According to rVV10, PdS6F2 (C2/m) has a formation energy of -0.55 eV/atom. According to r²SCAN, ordered LaPtSb0.5As0.5 (C2/m) has a formation energy of -1.40 eV/atom. At the GGA-PBEsol level, RuCuTi2 (Fm-3m) shows a formation energy of -0.37 eV/atom. At the HSE level, Cu2MgTiS2Se2 (Fmm2) shows a formation energy of -0.97 eV/atom. At the BEEF-vdW level, Ti4AlC2As (P-6m2) shows a formation energy of -0.79 eV/atom. At the GGA-PBEsol level, In7PAs6 (R3m) shows a formation energy of -0.19 eV/atom. At the vdW-DF3-opt2 level, GaAl2Sb3 (C222) shows a formation energy of -0.16 eV/atom. According to vdW-DF3-opt2, CsRbNaIrCl6 (F-43m) has a formation energy of -1.58 eV/atom. According to MACE-MPA-0 (machine-learned potential), Sr2IrCuC (P4/mmm) has a formation energy of -0.11 eV/atom. At the r²SCAN level, Ga3AlBN5 (R3m) shows a formation energy of -0.74 eV/atom. At the BEEF-vdW level, Ge2Bi2S5 (P-3m1) shows a formation energy of -0.34 eV/atom. According to DFT-LDA, ordered Mg0.2Hg0.8S0.2Te0.8 (Imm2) (remark: doubtful: it includes the strain energy of another functional's geometry) has a formation energy of -0.32 eV/atom. At the GGA-PBEsol level, YLuZrP3 (Cmcm) (remark: doubtful: it relaxed to a cell whose proportions differ from the given one's by over 8%) shows a formation energy of -1.57 eV/atom. According to PET-OMAD-S (machine-learned potential), ScPd6Sb (P4/mmm) has a formation energy of -0.66 eV/atom. According to WC, HgZnSTe (I212121) (remark: doubtful: it includes the strain energy of another functional's geometry) has a formation energy of -0.36 eV/atom. At the HSE level, Ti3Co2Ga (P4/mmm) shows a formation energy of -0.23 eV/atom.